Simulation summary

compound	symmetry	system	method	remark	result
PtSi	Pnma	free-standing 1.08 nm thick (010) film, 6 atomic layers, 300 K, current along [001]	r2SCAN	not checked against measurements	ballistic conductance per width (Fermi level shifted by -0.2 eV) 3.42 G₀/nm; ballistic conductance per width (Fermi level shifted by -0.1 eV) 4.42 G₀/nm; ballistic conductance per width (Fermi level shifted by +0.1 eV) 4.92 G₀/nm; ballistic conductance per width (Fermi level shifted by +0.2 eV) 5.04 G₀/nm
cubic NiAl (nickel monoaluminide)	Pm-3m	suspended (100)-oriented film, 1.29 nm in thickness,, 9 atomic layers thick, Al-terminated top and bottom, top side covered with 6.1 ordered F adatoms per nm², current in the [010] direction at 300 K	RPBE on rescaled r2SCAN geometries	not checked against measurements	ballistic conductance per width 16.1 G₀/nm; ballistic conductance per cross-sectional area 0.951 ×10¹⁵ S/m²; ratio to the bulk's ballistic conductance per area 0.985; ratio to the bulk's conductivity (at the same constant relaxation time) 0.887; ratio to the clean film's ballistic conductance (along the same crystal direction) 0.995
Ir	Fm-3m	free-standing 0.96 nm thick (100) film, 5 atomic layers, 300 K, current along [001]	PBEsol on rescaled r2SCAN geometries	not checked against measurements	ballistic conductance per width 21.6 G₀/nm; ballistic conductance per cross-sectional area 1.74 ×10¹⁵ S/m²; ratio to the bulk's ballistic conductance per area 0.847; ratio to the bulk's conductivity (at the same constant relaxation time) 0.703
cubic Rh (rhodium metal)	Fm-3m	suspended (111)-oriented film, 0.44 nm in thickness,, number of atomic layers: 2, T: 300 K, transport axis: [10-1]	RPBE on rescaled r2SCAN geometries	not checked against measurements; the relaxation wasn't fully converged	ballistic conductance per width 11.5 G₀/nm; ballistic conductance per cross-sectional area 2.00 ×10¹⁵ S/m²; ratio to the bulk's ballistic conductance per area 0.886; ratio to the bulk's conductivity (at the same constant relaxation time) 0.665
cubic RuAl (ruthenium aluminide)	Pm-3m	suspended (100)-oriented film, 1.04 nm in thickness,, 7 atomic layers thick, Al-terminated top and bottom, top side covered with 5.6 ordered F adatoms per nm², current in the [010] direction at 300 K	PBEsol on rescaled r2SCAN geometries	not checked against measurements	ballistic conductance per width 12.1 G₀/nm; ballistic conductance per cross-sectional area 0.898 ×10¹⁵ S/m²; ratio to the bulk's ballistic conductance per area 0.701; ratio to the bulk's conductivity (at the same constant relaxation time) 0.580; ratio to the clean film's ballistic conductance (along the same crystal direction) 1.11
tetragonal CuAl2 (copper dialuminide)	I4/mcm	suspended (110)-oriented film, 0.57 nm in thickness,, 5 atomic layers, Al termination on both faces, as-cut d_12 = 1.35 Å to the subsurface Al layer, ordered Cl overlayer on the top face, coverage 4.9 atoms nm⁻², T = 300 K, I ∥ [1-1-1]	PBEsol on rescaled r2SCAN geometries	not checked against measurements	ballistic conductance per width (Fermi level shifted by -0.2 eV) 4.90 G₀/nm; ballistic conductance per width (Fermi level shifted by -0.1 eV) 5.49 G₀/nm; ballistic conductance per width (Fermi level shifted by +0.1 eV) 5.66 G₀/nm; ballistic conductance per width (Fermi level shifted by +0.2 eV) 4.76 G₀/nm
cubic Mo (molybdenum)	Im-3m	suspended (110)-oriented film, 0.89 nm in thickness,, number of atomic layers: 4, T: 300 K, transport axis: [1-1-1]	r2SCAN	not checked against measurements	ballistic conductance per width 18.3 G₀/nm; ballistic conductance per cross-sectional area 1.59 ×10¹⁵ S/m²; ratio to the bulk's ballistic conductance per area 1.32; ratio to the bulk's conductivity (at the same constant relaxation time) 1.07
orthorhombic NiSi (nickel monosilicide)	Pnma	suspended (001)-oriented film, 0.84 nm in thickness,, 12 atomic layers thick, terminated on each side by Si 0.59 Å above the next Ni plane before relaxation, ordered top-side O adsorption at 5.9×10¹⁴ atoms/cm², [010] transport at 300 K	r2SCAN	not checked against measurements	ballistic conductance per width 5.34 G₀/nm; ballistic conductance per cross-sectional area 0.495 ×10¹⁵ S/m²; ratio to the bulk's ballistic conductance per area 0.874; ratio to the bulk's conductivity (at the same constant relaxation time) 0.652
MoP	P-6m2	free-standing 0.56 nm thick (10-10) film, 4 atomic layers, unlike faces with the top one P-terminated, 300 K, current along [0001]	r2SCAN	not checked against measurements	ballistic conductance per width 4.03 G₀/nm; ballistic conductance per cross-sectional area 0.557 ×10¹⁵ S/m²; ratio to the bulk's ballistic conductance per area 0.759; ratio to the bulk's conductivity (at the same constant relaxation time) 0.483
cubic TiN (titanium mononitride)	Fm-3m	suspended (100)-oriented film, 0.64 nm in thickness,, thickness: 3 atomic layers, top-side adsorbate: ordered Cl at 5.6 atoms/nm², temperature: 300 K, transport direction: [011]	r2SCAN	not checked against measurements	ballistic conductance per width 7.31 G₀/nm; ballistic conductance per cross-sectional area 0.891 ×10¹⁵ S/m²; ratio to the bulk's ballistic conductance per area 0.709; ratio to the bulk's conductivity (at the same constant relaxation time) 0.615; ratio to the clean film's ballistic conductance (along the same crystal direction) 0.756
tetragonal TaP (tantalum phosphide)	I41md	suspended (001)-oriented film, 1.14 nm in thickness,, 8-atomic-layer slab, asymmetrically terminated, topmost layer Ta, 300 K, J ∥ lower-σ in-plane <100> axis	r2SCAN	not checked against measurements; magnetic here, unlike the bulk, perhaps spuriously; functionals differ widely on its moments	ballistic conductance per width 3.96 G₀/nm; ballistic conductance per cross-sectional area 0.269 ×10¹⁵ S/m²; ratio to the bulk's ballistic conductance per area 5.27; ratio to the bulk's conductivity (at the same constant relaxation time) 3.44; share of the ballistic conductance in the majority spin channel 54 %
tetragonal MoSi2 (molybdenum disilicide)	I4/mmm	suspended (001)-oriented film, 0.39 nm in thickness,, 3-atomic-layer slab, both surfaces Si-terminated, unrelaxed spacing of 1.29 Å to the subsurface Mo layer, T = 300 K, transport along [010]	PBEsol + non-self-consistent spin-orbit coupling on rescaled r2SCAN geometries	not checked against measurements; the relaxation wasn't fully converged; functionals differ widely on its moments; run without spin, though it may be magnetic	ballistic conductance per width 8.03 G₀/nm; ballistic conductance per cross-sectional area 1.60 ×10¹⁵ S/m²; ratio to the bulk's ballistic conductance per area 13.6; ratio to the bulk's conductivity (at the same constant relaxation time) 10.1